Formula & System & Functional & Remark & Energy of the transition state with respect to the separated reactants (free molecule and glass) [eV] & Activation barrier ΔE‡ referenced to the molecule's most stable precursor state at the bond [eV] \\
\hline
SnO2 (amorphous) & reaction Sn-O + H2O → Sn-OH + H-O of one molecule with one Sn-O bond, a single 1.97 Å bond, picked for its low product energy, between the attacked Sn (bound to 5 O) and the leaving O (bound to 2 Sn, bond angle 142°) & PBE0-D3(BJ) on r²SCAN+rVV10 geometries & barely checked against measurements; a learned potential made the glass; other bonds change too; probably about 0.2 eV too low, to judge by coupled cluster on molecules; the search is unsure in glasses with a metal; the attacked bond doesn't fully break & -0.44 & 0.39 \\